Simulation summary

formula & space group & functional & energy relative to the composition-weighted average of Ti₆PdSb and Hf₆PdSb in their Pm-3 forms [meV/atom] \\
\hline
monoclinic Hf₂Ti₄PdSb & Pm & RPA@r2SCAN & 8.724 \\